First-principles data

GFN1-xTB (tight binding) predicts that GePd$_7$ (Fm$\bar{3}$m) (+1.2% (001) biaxial strain) has an energy relative to the unstrained structure of 0.167 meV per atom and a mean in-plane stress σ$_∥$ (positive = tensile) of 0.435 GPa.

PET-OMat-S+D3(BJ) (machine-learned potential) gives SSe$_9$Zr$_5$ (P3m1) (biaxially strained by -3% in the (0001) plane, cell otherwise fixed) an energy relative to the unstrained structure of 18.91 meV per atom and a mean in-plane stress σ$_∥$ (positive = tensile) of -4.427 GPa.

GFN1-xTB (tight binding) predicts that Ga$_4$InP$_4$Sb (Imm2) (-1% (001) biaxial strain) has an energy relative to the unstrained structure of 1.469 meV per atom and a mean in-plane stress σ$_∥$ (positive = tensile) of -0.995 GPa.

GFN1-xTB (tight binding) gives C$_3$TiV$_3$ (R3m) (+3% (0001) biaxial strain) an energy relative to the unstrained structure of -102.3 meV per atom and a mean in-plane stress σ$_∥$ (positive = tensile) of -9.973 GPa.

PET-OMat-S (machine-learned potential) gives Eu$_2$O$_2$Se (P$\bar{3}$m1) (+4.5% [11$\bar{2}$0] uniaxial strain) an energy relative to the unstrained structure of 9.971 meV per atom and a stress along the uniaxial loading direction (positive for tension) of 3.443 GPa.

PET-MAD-S 1.6 (machine-learned potential) gives MgCd2Te3 (C2) (+4.5% shear strain between [100] and [010]) an energy relative to the unstrained structure of 3.327 meV per atom and a shear stress σ$_s$ of 0.753 GPa.

optPBE-vdW predicts that As$_7$In$_8$N (R3) ([1$\bar{1}$00], [0001] shear strain component = +1.5%) has an energy relative to the unstrained structure of 0.419 meV per atom and a shear stress σ$_s$ of 0.348 GPa.

MACE-MPA-0 (machine-learned potential) predicts that AgNiPt$_2$Si$_4$ (Pm) (+1.5% (001) biaxial strain) has an energy relative to the unstrained structure of 3.676 meV per atom and a mean in-plane stress σ$_∥$ (positive = tensile) of 2.570 GPa.

DFT-r2SCAN predicts that Al$_2$As$_2$In$_3$Sb$_3$ (Cm) (+2% (001) biaxial strain) has an energy relative to the unstrained structure of 6.772 meV per atom and a mean in-plane stress σ$_∥$ (positive = tensile) of 1.789 GPa.

PET-OMAD-S (machine-learned potential) gives PdSn$_4$ (Ccce) (+2% (001) biaxial strain) an energy relative to the unstrained structure of 5.397 meV per atom and a mean in-plane stress σ$_∥$ (positive = tensile) of 1.772 GPa.

PET-OMat-S (machine-learned potential) predicts that Cr$_7$Ge (Pm$\bar{3}$) (-2% (111) biaxial strain) has an energy relative to the unstrained structure of 10.79 meV per atom and a mean in-plane stress σ$_∥$ (positive = tensile) of -7.516 GPa.

PET-OMat-S (machine-learned potential) gives TiP-type HfAs (P63/mmc) (+1% biaxial strain in the (0001) plane) an energy relative to the unstrained structure of 1.932 meV per atom and a mean in-plane stress σ$_∥$ (positive = tensile) of 1.533 GPa.

DFT-PBEsol predicts that SSn$_5$Te$_4$ (Imm2) (+3% (100) biaxial strain) has an energy relative to the unstrained structure of 13.05 meV per atom and a mean in-plane stress σ$_∥$ (positive = tensile) of 2.169 GPa.

Stillinger-Weber (force field) gives Hg$_3$S$_4$Se$_2$Zn$_3$ (P3m1) (+1.5% [11$\bar{2}$0] uniaxial strain) an energy relative to the unstrained structure of 1.243 meV per atom and a stress along the uniaxial loading direction (positive for tension) of 1.161 GPa.

DFT-r2SCAN gives thortveitite-type In$_2$O$_7$Si$_2$ (-1.6% [001] uniaxial strain) an energy relative to the unstrained structure of 1.658 meV per atom and a stress along the uniaxial loading direction (positive for tension) of -2.413 GPa.

SevenNet-0 (machine-learned potential) gives Pb$_6$SSe$_4$Te (P3m1) (-1.2% (0001) biaxial strain) an energy relative to the unstrained structure of 1.327 meV per atom and a mean in-plane stress σ$_∥$ (positive = tensile) of -0.588 GPa.